Simulation summary

r²SCAN+rVV10 run on monoclinic Bi4Ga2Se9 in #12 finished: static relative permittivity = 25.5
hybrid DFT (HSE06) run on monoclinic Na3LuTiO5 in #5 finished: static relative permittivity = 19.5
hybrid DFT (HSE06) run on trigonal HgAsO3 in #162 finished: static relative permittivity = 11.8
r²SCAN+rVV10 run on Ba2AcN2Cl in Cm finished: static relative permittivity = 71.6
DFT (r2SCAN) run on stibiotantalite (TaSbO4) finished: static relative permittivity = 67.2
r²SCAN+rVV10 run on sulvanite Cu3VS4 in P-43m finished: static relative permittivity = 7.4
r²SCAN+rVV10 run on orthorhombic BiCdO2I in #36 finished: static relative permittivity = 12.0
r²SCAN+rVV10 run on monoclinic CaBeB2O5 in #5 finished: static relative permittivity = 8.5